{"formula": "2×1-reconstructed Si0.5Ge0.5(100) surface, one H per dimer atom", "case": "etch step (*Si)GeF3 + HF(g) → *SiH + GeF4(g) (HF breaking the last Ge-Si back bond; once the site has reacted with 2 HF), at a site where one Ge atom starts bonded to F at 1.72, F at 1.74, F at 1.74, Si at 2.39 Å, 1.22 nm² cell", "xc": "r2SCAN+rVV10", "remark": "this method missed its lab check on barriers; a lower path may exist; one random arrangement of the alloy", "activation barrier (from the adsorbed state) [eV]": 2.00, "transition-state energy (relative to the separated reactants) [eV]": 1.58, "reverse barrier (from the adsorbed products) [eV]": 1.68}
{"formula": "methylated amorphous SiO2 with 2.8 Si-CH3/nm² and 1.4 OH/nm² (model of SiOCH)", "case": "reaction C4H12NSi* + H2O → C4H13NOSi + H* at a full inhibitor layer of bis(dimethylamino)dimethylsilane (bound by SiMe2(NMe2)2 + H* → SiC4H12N* + C2H7N; 0.7 per nm²), 1.45 nm² cell", "xc": "r2SCAN+rVV10", "remark": "this method missed its lab check on layers' densities and losses; one patch of a glass that a learned potential made; the slab may have a lower form", "activation barrier (from the adsorbed state) [eV]": 1.59, "transition-state energy (relative to the separated reactants) [eV]": 1.25, "reaction energy (from the separated reactants to the adsorbed products) [eV]": -0.25, "reaction energy (from the separated reactants to the separated products) [eV]": 0.60, "desorption energy of the gaseous product [eV]": 0.85}
{"formula": "amorphous Si3N4 with 4.3 NH2 and 4.3 NH per nm²", "case": "reaction N-H* + Si3H8 → N-SiH(SiH3)2* + H2, 1.16 nm² cell", "xc": "HSE06-D3(BJ)//r2SCAN+rVV10", "remark": "r2SCAN+rVV10 missed its lab check on barriers; a higher saddle may lie on the way; a lower path may exist; its edge-sharing tetrahedra may be unusually reactive; one patch of a glass that a learned potential made; the slab has a lower form", "activation barrier (from the adsorbed state) [eV]": 1.42, "transition-state energy (relative to the separated reactants) [eV]": 0.62}
{"formula": "hydroxylated m-HfO2(-111), OH_t = 2.3 nm⁻² and OH_br = 2.3 nm⁻² (t = terminal, br = bridging)", "case": "reaction O-H* + SiCl4 → O-SiCl3* + HCl (first ligand exchange), 1.31 nm² cell", "xc": "HSE06-D3(BJ)//r2SCAN+rVV10", "remark": "r2SCAN+rVV10 missed its lab check on barriers; a higher saddle may lie on the way; no saddle was found", "activation barrier (from the start of the path) [eV]": 1.52}
{"formula": "otherwise H-covered Si(111)", "case": "reaction GeH4(g) → GeH3* + H* (dissociative adsorption) at two neighbouring top atoms (bare Si and bare Si), 1.15 nm² cell", "xc": "rev-vdW-DF2//r2SCAN+rVV10", "remark": "r2SCAN+rVV10 missed its lab check on barriers", "activation barrier (from the adsorbed state) [eV]": 0.10, "transition-state energy (relative to the separated reactants) [eV]": -0.31, "reverse barrier [eV]": 2.33}